Simulation summary

low-density a-InGaZnO4 model with ρ = 4.75 g·cm⁻³, O atom (bonded to 3 In; 3.18 Å from the defect) at an O vacancy (charge 0; the missing O was bonded to 2 In, 1 Ga and 1 Zn; nearest metals Zn at 1.8 Å, Ga at 1.9 Å, In at 2.6 Å, In at 2.6 Å and Ga at 3.3 Å)
functional: r²SCAN
remark: not checked against measurements; a learned potential made the glass; with the core hole its sign may differ
initial-state O 1s core-level binding energy shift relative to the O average in the defect-free film: 0.13 eV
O 1s binding energy shift in the initial-state approximation, relative to the same atom without the defect: 0.20 eV